Compound & Space group & Case & Method & Remark & Result \\
\hline
Co2In3 & P-3m1 & neutral In vacancy (11-fold site), 30-atom cell & r2SCAN & doubtful: the cells may differ in a second way, such as a distortion that only some of them made, so their differences needn't come from the stated change & density of states within about 0.4 eV of the Fermi level 0.578 states/eV per atom; spin polarisation near the Fermi level -49.99 %; net spin moment of the cell 16.37 μB; largest spin moment on one atom 1.885 μB \\
trigonal Co6 Ge6 Li1 & P$\bar{3}$1m & point defect $\mathrm{Al_{Ge}}$ (site 3 of 3), substituted fraction x = 1/18 & HSE03 & - & density of states within about 0.4 eV of the Fermi level 0.320 states/eV per atom \\
tetragonal Ca1 Mg1 Sr14 & P4/mmm & - & PBEsol & - & density of states within about 0.4 eV of the Fermi level 1.310 states/eV per atom \\
tetragonal Al2 Fe5 Ga1 & I4/mmm & point defect $\mathrm{V_{Al}}$[0], cell size N$_{atoms}$ = 32 & BEEF-vdW & - & density of states within about 0.4 eV of the Fermi level 0.998 states/eV per atom; spin polarisation near the Fermi level -37.07 %; net spin moment of the cell 31.07 μB; largest spin moment on one atom 2.392 μB \\
tetragonal Au1 Ga2 Rh1 Sr1 & P4/nmm & point defect $\mathrm{Ga_{Sr}}$[0], cell size N$_{atoms}$ = 30 & PBEsol & - & density of states within about 0.4 eV of the Fermi level 0.426 states/eV per atom \\
L12 PdCu$_3$ & - & point defect $\mathrm{Sc_{Pd}}$, substituted fraction x = 1/8 & SCAN+rVV10 & - & density of states within about 0.4 eV of the Fermi level 0.350 states/eV per atom \\
monoclinic Ag1 S2 Se1 Y4 & P2/m & point defect $\mathrm{Se_{S}}$[0] (site 1 of 2), cell size N$_{atoms}$ = 32 & LDA & - & density of states within about 0.4 eV of the Fermi level 0.538 states/eV per atom \\
A15 Nb$_3$Ir & - & point defect $\mathrm{Ga_{Ir}}$, substituted fraction x = 1/8 & r2SCAN+SOC & - & density of states within about 0.4 eV of the Fermi level 0.710 states/eV per atom \\